Calculations on an isolated slab with 4 metal-atom layers built from bulk ferroelectric Pca21 HfO<sub>2</sub> in the (111) orientation (polar axis c, with 1 × (F⁻ added on the positive face and O replaced by F on the negative face) per 45 Å² cell) with HSE06 on r2SCAN+rVV10 geometries (remark: not checked against measurements; the k-mesh can miss a band edge) yield a surface ionization energy at the positive end of the polarization of 8.36 eV, a VBM depth below the vacuum level of the negative polar face of 7.70 eV, an electron affinity E<sub>vac</sub> − E<sub>C</sub> on the side with positive bound polarization charge of 2.56 eV, a χ (P⁻ surface) of 1.89 eV and a computed band gap (counting any surface states) of 5.80 eV. With r2SCAN-D4//ωB97X-D3(BJ), we obtain for the gas-phase oxidative-addition pathway from CoCl<sub>2</sub> + H<sub>2</sub> to CoH<sub>2</sub>Cl<sub>2</sub> (remark: the same calculation in ωB97M-V missed its lab check on transition metals' reaction enthalpies; a species has a lower, rearranged form; a species is a high-lying doublet, not what would really form) a ΔH<sub>r</sub>(T = 298 K) of 117.3 kJ/mol. With a collision-limit estimate on ωB97M(2)//PBE0-D3(BJ), we obtain for the gas-phase reaction MnCp(CO)2(CNMe) → MnCp(CO)(CNMe) + CO (CNMe: methyl isocyanide) (remark: not checked against measurements; far from the other functionals) a log10 k<sub>∞</sub> (s⁻¹), upper bound, 200 °C of -13.6, a log10 k<sub>∞</sub> (s⁻¹), upper bound, 300 °C of -7.8 and a log10 k<sub>∞</sub> (s⁻¹), upper bound, 400 °C of -3.7. Calculations on electron-impact ion-pair formation from gas-phase GeH<sub>2</sub>(OH<sub>2</sub>) giving GeH(OH<sub>2</sub>)⁺ and H⁻ with r2SCAN-D4//ωB97X-D3(BJ) (remark: not checked against measurements) yield a thermochemical threshold E<sub>th</sub>(0 K) of 8.85 eV. Calculations on the sublimation of Re<sub>2</sub>(CO)<sub>10</sub> (molecular crystal, space group C2/c, 2 formula units per primitive cell) with PBE0-D4//rev-vdW-DF2 (remark: the same calculation in rev-vdW-DF2 missed its lab check on differences between like compounds) yield a ΔE<sub>sub</sub> (static, no vibrations) of 101.9 kJ/mol, a subl. enthalpy (298 K) of 97.2 kJ/mol and a D4 dispersion contribution to the static sublimation energy of 116.9 kJ/mol. With transition-state theory on r2SCAN+rVV10 (no better than guessing on published processes), we obtain for the initial uptake of isopropoxodimethylaluminium after the inhibitor acetic acid (100 Pa; a layer with a one-molecule gap in each cell wherever it stays) on pair of bare Cu(111) and, as its reference, amorphous Al<sub>2</sub>O<sub>3</sub> with 7.2 OH/nm² (precursor at 10 Pa) (remark: this method missed its lab check on sticking probabilities; first steps on ideal surfaces, not a film's selectivity; one patch of a glass that a learned potential made; the slab has a lower form; this approach missed its lab check on selectivity; uptake on Al2O3 may be too low; uptake on Cu(111) may be too low) a log10 of the uptake rate ratio of Cu(111) to Al<sub>2</sub>O<sub>3</sub> at 250 °C of 7.2 and a log10 of the uptake rate ratio of Cu(111) to Al<sub>2</sub>O<sub>3</sub> at 350 °C of 6.3. With r2SCAN on r2SCAN+rVV10 geometries, we obtain for one H2 molecule in amorphous Al<sub>2</sub>SiO<sub>5</sub> network (remark: not checked against measurements; a learned potential made the glass) a 5-cell median of the bottleneck energy on the easiest permeation path through the glass, relative to the permeant in vacuum of 1.38 eV. With ωB97M-V//ωB97X-D3(BJ), we obtain for gaseous PH(NCO) (name: hydrido(isocyanato)phosphorus) (remark: not checked against measurements) an IP_ad of 8.43 eV. With r2SCAN+rVV10, we obtain for polar orthorhombic (Pca21) ZrO<sub>2</sub> with Ba on 9.38% of the cation sites and compensating vacancies on 4.69% of the O sites (stress-free, one quasi-random Zr29Ba3O61 cell, single domain, axis 1 the long one and 3 along the polarization as counted from fluorite) (remark: not checked against measurements; the polar phase is strongly distorted) a piezoelectric coefficient d<sub>33</sub> of -2.3 pm/V, a piezoelectric coefficient d<sub>31</sub> of 3.3 pm/V, a piezoelectric coefficient d<sub>32</sub> of -4.4 pm/V, a piezoelectric coefficient d<sub>15</sub> of 7.0 pm/V, a piezoelectric coefficient d<sub>24</sub> of 7.0 pm/V and an effective d33,f of a film clamped by its substrate, along c of -2.70 pm/V. With PBE0-D3(BJ)//ωB97X-D3(BJ), we obtain for the gas-phase dissociative electron attachment e⁻ + GeMeCl → GeMe + Cl⁻ (remark: not checked against measurements) a thermochemical threshold E<sub>th</sub>(0 K) of 0.64 eV. With r2SCAN+rVV10, we obtain for the Ni interstitial in cubic AlSb (remark: a lower state may be missing) an unpaired-spin count for q = +1 of 1, an unpaired-spin count for q = 0 of 0.0, an unpaired-spin count for q = -2 of 0.0 and an on-site magnetic moment of Ni in the +1 charge state, integrated over the PAW sphere of 0.43 μB. With r2SCAN meta-GGA, we obtain for a Zn atom (bonded to 5 O; to 4 O without the defect; 2.77 Å from the defect) at interstitial H (charge -1; as a hydroxyl; nearest metals In at 2.5 Å, In at 2.5 Å, In at 2.7 Å, Zn at 2.8 Å and Zn at 2.8 Å) in melt-quenched amorphous InGaZnO<sub>4</sub> (quench rate 3 K/ps) (remark: not checked against measurements; a learned potential made the glass; it may ionize in a larger cell; metals trap two of the electrons, and in HSE06 such forms are almost never as stable as charge +1; includes a lasting rearrangement of the glass; without the cell's charged background, about 0.2 eV higher per unit of positive charge; with the core hole its sign may differ) an initial-state ΔBE(Zn 1s) vs. the Zn mean in the defect-free film of 0.26 eV and a change in the atom's initial-state Zn 1s binding energy on introducing the defect of 0.38 eV. With optB88-vdW//rev-vdW-DF2, we obtain for AlH2(Me-amd) adsorbed on Al-terminated RuAl(100) (Me-amd: N,N'-dimethylacetamidinate) (remark: the same calculation in rev-vdW-DF2 missed its lab check on binding energies) a G<sub>ads</sub> (harmonic), 10 Pa, 200 °C of -0.89 eV, a G<sub>ads</sub> (harmonic), 10 Pa, 300 °C of -0.57 eV and a G<sub>ads</sub> (harmonic), 10 Pa, 400 °C of -0.24 eV. With PBE0-D3(BJ)//ωB97X-D3(BJ), we obtain for the gas-phase dissociative ionization e⁻ + VO(OiPr) → V(OiPr) + O⁺ + 2 e⁻ (remark: not checked against measurements) a thermochemical threshold E<sub>th</sub>(0 K) of 20.01 eV. With HSE06 on r2SCAN geometries, we obtain for Si solute atom at an Ga lattice site, coherent TB on (111), in GaSb [F-43m, #216] (a rotation twin, charge +1) (remark: not checked against measurements) a dopant segregation energy at the site closest to the fault plane, taken from the side of the polar fault with the lower dopant energy, negative values meaning segregation is favored of -0.003 eV and a dopant segregation energy at the most favorable site near the fault, taken from the side of the polar fault with the lower dopant energy, negative values meaning segregation is favored of -0.008 eV. Calculations on the bond-breaking step that turns adsorbed AlClF<sub>2</sub> into adsorbed AlClF plus fluorine adatom on Al/Ir-terminated IrAl(110) with rev-vdW-DF2 yield an Al-F bond length in the transition state (breaking bond) of 2.95 Å, a rigid-slab imaginary frequency at the first-order saddle point, given as a positive number of 99 cm-1, a net atomic Bader charges summed over the adsorbate in the transition state of -0.44 e and a ZPE correction to E<sub>a</sub>,fwd of -0.02 eV.